First-principles data

near-interface C_O with added H in a-SiO2/a-InGaZnO4 (model 2), within non-crystalline InGaZnO4, 3.4 Å from interface no. 2 by HSE (remark: one site in one model) -> net spin moment, q = 0 1 μB, largest atomic Hirshfeld spin population, on C, charge state 0 0.60 μB
F/graphene (single atom, free-standing sheet, C₆-ring vacancy with its 6 edge atoms replaced by N), at the TS for diffusion through the layer by rev-vdW-DF2 on r2SCAN+rVV10 geometries -> net magnetic moment 0.98 μB
an O vacancy with added S near the interface of orthorhombic Hf0.5Zr0.5O2(100) on amorphous SiO2, 0.3 Å into the orthorhombic Hf0.5Zr0.5O2 from interface 1 by HSE (remark: one site in one model; the passivant doesn't stay bonded at the defect; its depth differs with its charge) -> net spin moment, q = +5 1 μB, S–O bond length, the shortest bond of the S atom, in charge state +5 1.506 angstrom, partial charge of the sulfur atom from intrinsic atomic orbitals, charge state +5 1.27 e, largest atomic Hirshfeld spin population, on S, charge state +5 0.54 μB
interstitial H near the SiO2/Si0.75Ge0.25(001) interface, with the Si0.75Ge0.25 strained to Si, amorphous SiO2 layer, 0.6 Å away from interface 1, bonded to 1 silicon atom(s) when the charge is +1 and 1 when it is -1 by HSE (remark: one site in one model; its rebonding leaves an atom further out short of a bond) -> net spin moment, q = 0 1 μB, H–Si bond length, the shortest bond of the H atom, in charge state 0 1.478 angstrom, partial charge of the hydrogen atom from intrinsic atomic orbitals, charge state 0 -0.15 e, largest atomic Hirshfeld spin population, on Si, charge state 0 0.48 μB
an As vacancy with added 2 H near the interface of Al2O3 on As-terminated In0.5Ga0.5As(001), 1.1 Å into the In0.5Ga0.5As from interface 1, the upper As-terminated (001) face of In0.5Ga0.5As against Al2O3 by HSE (remark: one site in one model; the passivant doesn't stay bonded at the defect; its depth differs with its charge) -> net spin moment, q = +4 1 μB, largest atomic Hirshfeld spin population, on In, charge state +4 0.42 μB
Si dangling bond (backed by two O and one Si) with Al in place of the Si near the interface of SiO2 on Si(001) (model 2), within non-crystalline SiO2, 0.9 Å from interface no. 1 by HSE (remark: one site in one model) -> net spin moment, q = 0 0.00 μB, Al–O bond length, the shortest bond of the Al atom, in charge state 0 1.720 angstrom, partial charge of the aluminum atom from intrinsic atomic orbitals, charge state 0 1.12 e
interstitial O near the a-HfO2/a-Al2O3 interface, layer: amorphous Al2O3, distance from interface 1: 1.7 Å, bonded atoms: 2 Al + 1 Hf (charge +2), 3 Al (charge -2) by HSE (remark: one site in one model; its depth differs with its charge) -> net spin moment, q = -1 1 μB, O–Al bond length, the shortest bond of the O atom, in charge state -1 1.901 angstrom, partial charge of the oxygen atom from intrinsic atomic orbitals, charge state -1 -0.52 e, largest atomic Hirshfeld spin population, on O, charge state -1 0.70 μB
P on Si's site with added H near the interface of nitrided SiO2 on the polar faces of 4H-SiC, 0.7 Å into the 4H-SiC from interface 1, the Si face, (0001), of 4H-SiC against nitrided SiO2 by HSE (remark: one site in one model) -> net spin moment, q = 0 0.00 μB